With LAK on r²SCAN geometries, we obtain for an In atom (neighbours O at 2.07, 2.07, 2.15 and 2.19 Å; H at 2.00 Å; nearest metal Zn at 3.03 Å; 2.0 Å from the defect) at an O vacancy holding one H (charge 0; as H on metal; the missing O was bonded to 2 In and 1 Zn; nearest metals In at 2.3 Å, Zn at 2.5 Å, Zn at 2.6 Å, In at 2.7 Å and In at 2.8 Å) in amorphous oxide of In and Zn in the atomic ratio 1:5 (remark: a learned potential made the glass; the structure isn't a minimum in HSE06; this form is never the stable one in HSE06) a s-channel spin population in the atom's projector augmented-wave sphere of 0.001 electrons, a p contribution to the atom's net spin in its projector augmented-wave (PAW) sphere of 0.004 electrons and a local d spin magnetization in the PAW sphere of 0.002 electrons.
With rev-vdW-DF2//r²SCAN+rVV10, we obtain for the etch step *MoI2 + *I → MoI3(g) (the Mo is an adatom, and takes I from the terrace) on I-covered Mo(110) (3.6 I atoms per nm² on the terrace) (lateral cell area of 1.12 nm²) (remark: not checked against measurements; the open-shell product is less sure) a product desorption energy of 6.74 eV.
Calculations on C_O point defect in a-HfO<sub>2</sub> sandwiched by Pt(111) contacts (d = 1.2 Å from the electrode's outermost plane, interface 1, 2 Hf + 1 Pt coordination, 9.9×10¹³ cm^-2) with GGA-PBEsol (remark: one site in one model; the defect moves or rebonds away from this site; includes another atom's leaving its site) yield a change in the electrode's Bader electron count caused by the defect of 1.28 and a Q<sub>Bader</sub>(C) of 0.58 e.
Calculations on Au incorporated on the C sublattice in 4H-silicon carbide (4H phase, 1×10²⁰ cm⁻³ defects on C h sites, charge state +1, without free-carrier scattering, orientationally averaged) with PBEsol (partly with r²SCAN force constants) + T-matrix and Boltzmann transport (remark: the same calculation in r2SCAN missed its lab check on dopants that give free carriers; the defect's scattering is probably a little low; from a small supercell, whose images affect the defect strongly) yield a κ<sub>L</sub> at 200 K of 95.5 W/(m K), a κ<sub>L</sub> at 400 K of 71.9 W/(m K) and a κ<sub>L</sub> at 600 K of 58.3 W/(m K).
Calculations on the noncentrosymmetric orthorhombic Pca2₁ polymorph of HfO<sub>2</sub> (polar-phase (011) in-plane lattice, ε<sub>∥</sub> = -2%, this phase in its lowest-energy epitaxial orientation) with GGA-PBEsol (remark: not checked against measurements) yield a shortest pseudocubic lattice parameter of 5.023 Å, a b<sub>pc</sub> (a<sub>pc</sub> ≤ b<sub>pc</sub> ≤ c<sub>pc</sub>) of 5.032 Å and a longest pseudocubic lattice constant of 5.124 Å.
With PBEsol + Boltzmann transport with a constant relaxation time, we obtain for LuPt<sub>2</sub>Si (space group #62) (r²SCAN geometry, cell setting with c < b < a) (remark: the same calculation in r2SCAN missed its lab check on Hall coefficients for a constant mean free path) an initial slope dρ_H/dB of the ordinary Hall resistivity for B ∥ a at 295 K (negative if electron-like) of -4.17 ×10⁻¹⁰ m³/C, an ordinary low-field Hall coefficient R<sub>H</sub> for B ∥ b at 295 K (negative for electrons) of -3.08 ×10⁻¹⁰ m³/C, an ordinary Hall coefficient R<sub>0</sub> in the low-field limit (T = 295 K, H ∥ c, negative for electrons) of -1.91 ×10⁻¹⁰ m³/C and an orientation-averaged normal Hall coefficient at 295 K (low field, negative for n-type conduction) of -3.05 ×10⁻¹⁰ m³/C.
With r²SCAN, we obtain for a Zn atom (bonded to 5 O; 3.64 Å from the defect) at interstitial H (charge -1; as H on metal; nearest metals Ga at 1.7 Å, Ga at 1.8 Å, In at 2.7 Å, Zn at 3.0 Å and Ga at 3.3 Å) in amorphous In-Ga-Zn-O (In:Ga:Zn = 2:1:2) (remark: not checked against measurements; a learned potential made the glass; usually not the lowest form at this charge; without the cell's charged background, about 0.2 eV higher per unit of positive charge; with the core hole its sign may differ) an initial-state chemical shift of the Zn 1s binding energy from its mean in the defect-free film of 0.09 eV and a Zn 1s binding energy shift in the initial-state approximation, relative to the same atom without the defect of -0.16 eV.
Calculations on the gas-phase abstraction Ru(C6H6)(chd) + Cl → Ru(cyclo[CH2CHCHCHCHCH])(C6H6) + HCl (chd: 1,3-cyclohexadiene) with ωB97X-D3(BJ) yield a ΔS<sub>rxn</sub> at 298 K and 1 bar of 28.2 J/(mol K) and a zero-point energy difference (products minus reactants) of -18.5 kJ/mol.
With optB88-vdW//r²SCAN+rVV10, we obtain for an inhibitor layer of 1,3-dimethylimidazol-2-ylidene (bound by IMe + H* → C5H9N2*) on amorphous SiO<sub>2</sub> with 4.1 OH/nm² (lateral cell area: 1.45 nm²) (remark: r2SCAN+rVV10 missed its lab check on layers' densities and losses; one more molecule would fit; one patch of a glass that a learned potential made; the slab has a lower form) a differential adsorption reaction energy per molecule, 0 → 0.7 molecules/nm² (negative = exothermic) of -2.50 eV and a differential adsorption reaction energy per molecule, 0.7 → 1.4 molecules/nm² (negative = exothermic) of -1.79 eV.
Calculations on the second intermediate in the aqueous cleavage of the Si-O bond of Si(CH(CH3)2)(OH)2-OSiH3 (a cluster model of a low-k film or a silane's monolayer) by HF with H3O⁺ (3 further explicit waters, etchant at 1 mol/L, its parts already together, associative path; at this point: adduct) with ωB97M-V/SMD//B3LYP-D4 yield a Wiberg index of the scissile Si–O bond to the leaving group of 0.32, an IAO atomic charge at the Si centre of 1.83 e, a q<sub>IAO</sub>(leaving O) of -0.84 e and a Si–F Wiberg index for the newly created bond of 0.54.
Calculations on a free-standing (100) film of 6 cation layers cut from monoclinic (P21/c) Hf0.5Zr0.5O2 (Hf and Zr in alternate planes, bare) with HSE06 on r²SCAN+rVV10 geometries (remark: this method missed its lab check; the k-mesh can miss a band edge) yield an IE from the bulk valence band edge (two-face mean) of 8.57 eV.
With r²SCAN ΔSCF on r²SCAN+rVV10 geometries, we obtain for an O atom (in HO2; bonded to H and O, and to Zr of the surface; donating an H bond to O) of reacted H2O2 (split into HO2 (on Zr) and H (on O)) on hydroxylated monoclinic ZrO2(-111), with 4.5 bridging OH per nm² (coverage 0.75 per nm²) (remark: not checked against measurements; other products may be lower; less sure, as electrons probably drifted into a level that the hole pulls down) an O 1s binding energy shift relative to the O atom bonded to H and O in gas-phase H<sub>2</sub>O<sub>2</sub> of -2.87 eV and a final-state (screening) part of the O 1s shift (relative to O bonded to H and O in gaseous H2O2) of -3.10 eV.
With DD-r²SCAN, we obtain for Rh incorporated on the Ga sublattice in IGZO (InGaZnO<sub>4</sub>) (space group #10) (cation-ordered structure, lowest-energy configuration for each charge state) (remark: the supercell may bias an open shell's anisotropy; not checked against measurements) a slope of the defect formation energy versus biaxial strain in the (001) plane (tensile positive) for charge state 0 of -92 meV/% and a formation energy change per unit tensile strain under [100] uniaxial stress, defect charge 0 of -21 meV/%.
Calculations on a 3-atom Au cluster on the bare GaN(10-10) surface (most stable structure located, not reacted with the substrate) with r²SCAN+rVV10 (remark: this method missed its lab check; the flat form isn't level) yield an E<sub>b</sub> = [n E<sub>adatom</sub>/slab − E<sub>cluster</sub>/slab − (n − 1) E<sub>slab</sub>]/n of 0.63 eV, an energy required to detach a single atom from the cluster onto the bare surface as an isolated adatom of 0.68 eV, a formation energy per metal atom (reference: bulk metal) of 0.89 eV and a binding energy per atom relative to free atoms (positive = bound) of 2.92 eV.
Calculations on a top Al atom (originally bonded to 2 O and 2 F) carrying 2 OCH3 (the surface has 2 F fewer) on amorphous-phase Al<sub>2</sub>O<sub>3</sub>, θ(F) = 7.2 nm⁻² (lateral cell area of 1.11 nm²) with r²SCAN+rVV10 (remark: one patch of a glass that a learned potential made; the surface is metastable, as it has a lower form) yield a net Bader charge on the Al atom of 2.58 e, a Σq_Bader over the ligands of -1.70 e, an outward atomic displacement of Al of 0.30 Å, a shortest bond distance from the Al atom to the surface of 1.78 Å and a number of remaining Al–surface bonds of 2.
With r²SCAN-D4/SMD//B3LYP-D4, we obtain for In–N hydrolysis (cluster: InCl<sub>2</sub>(H<sub>2</sub>O)-NH<sub>2</sub>, model for: InN, reagent and solvent: water) (pure-water hydrolysis, 3 explicit water molecules added) (remark: this method missed its lab check; includes the metal's uptake of water; the metal may hold too few waters) a complexation free energy at 25 °C (reactant complex minus separated reactants) of -19.1 kJ/mol, a relative Gibbs free energy of the In–N cleavage TS at 25 °C (separated reactants = 0) of 35.2 kJ/mol and a ΔG of the product complex vs. separated reactants (25 °C) of -1.1 kJ/mol.